{"compound": "Sc6CoO12", "space_group": "R-3", "method": "optB88-vdW", "net magnetization [Bohr magnetons per atom]": 0.16}
{"compound": "silver cadmium gallium selenide (AgCd2GaSe4)", "space_group": "I-4, No. 82", "method": "DFT-r2SCAN", "effective mass of electrons [m0]": 0.09}
{"compound": "Pd2Si", "space_group": "P-62m", "method": "DFT-HSE06", "N(E) within ~0.2 eV of EF [states/eV per atom]": 0.159}
{"compound": "ordered Ba0.5Sr0.5MnSnSb", "space_group": "Amm2, No. 38", "method": "MACE-MPA-0 (machine-learned potential)", "mean atomic volume [Å³ per atom]": 28.2}
{"compound": "strontium palladium oxide (SrPdO3)", "space_group": "P6_322, No. 182", "method": "DFT-PBEsol", "hole effective mass (harmonic mean over directions) [m0]": 2.450, "isotropic shear modulus μ (Hill approximation) [GPa]": 41.89, "isotropic Young's modulus in the Voigt–Reuss–Hill (VRH) scheme [GPa]": 110.0, "elastic stiffness coefficient c11 [GPa]": 125.5, "elastic stiffness coefficient c12 [GPa]": 70.41}
{"compound": "AuSn2 intermetallic", "space_group": "Pnnm, No. 58", "system": "+1.5% equibiaxial strain in (010)", "method": "DFT-PBEsol", "remark": "doubtful", "strain energy [meV per atom]": 3.969}
{"compound": "Ag2Au intermetallic", "space_group": "I4/mmm, No. 139", "system": "+2% equibiaxial strain in (001)", "method": "DFT-HSE06", "remark": "without LO-TO splitting", "highest optical phonon frequency at Γ [cm-1]": 142}
{"compound": "LuBrI2", "space_group": "P21/m", "system": "-1.5% biaxial strain in the (010) plane", "method": "DFT-r2SCAN", "calculated lowest direct band-gap energy E_dir [eV]": 2.977}
{"compound": "InTlRbCsTe2", "space_group": "Pm, No. 6", "method": "PET-OMat-S (machine-learned potential)", "B0 [GPa]": 10}
{"compound": "ordered Ta1.5Nb0.5W", "space_group": "Cmm2, No. 35", "method": "DFT-PBEsol", "mean atomic volume [Å³ per atom]": 16.9}
{"compound": "ScPdAu intermetallic", "space_group": "I4mm, No. 107", "method": "DFT-HSE06", "N(E) within ~0.4 eV of EF [states/eV per atom]": 0.427}
{"compound": "ZrRuZn2 intermetallic", "space_group": "P4/mmm, No. 123", "method": "r2SCAN+SOC", "calculated bandgap [eV]": 0.00}